AsGeSe (space group Pnna, no. 52), boron dopant on a selenium site (BSe), each chemical potential set to the energy per atom of the pure element by rev-vdW-DF2 with HSE06 band edges (remark: not checked against measurements) => lowest-formation-energy charge state at midgap 1 e
H adatom on free-standing monolayer WSi2N4 by r²SCAN+rVV10 => q at EF = E_VBM + Eg/2 -1 e
an adatom of Au on free-standing monolayer WSe2 (2H) under 2% biaxial compression by HSE06 (remark: a charge is only barely stable) => q at EF = E_VBM + Eg/2 0.00 e, highest accessible stable charge state q 1 e, lower limit of the stable charge-state range -1 e
Hf_N defect in a freestanding h-BN monolayer by r²SCAN+rVV10 => q at EF = E_VBM + Eg/2 0.00 e